Simulation summary

Crystal & Space group & System & Theory & Remark & Franck–Condon relaxation energy in charge state +1 after a vertical transition from charge state 0 [eV] & SHR in charge state +1, from the geometry of charge state 0 & ħΩ (charge +1, +1/0 configuration coordinate) [meV] & Franck–Condon relaxation energy in charge state 0 after a vertical transition from charge state +1 [eV] & SHR in charge state 0, from the geometry of charge state +1 & ħΩ (charge 0, +1/0 configuration coordinate) [meV] \\
\hline
β-Si3N4 & P6_3/m & Rh_i defect, spin state with total moment 2 μB for defect charge +1 and 1 μB for defect charge 0 & HSE & such values missed their lab check & 0.84 & 13 & 54 & 0.81 & 13 & 51 \\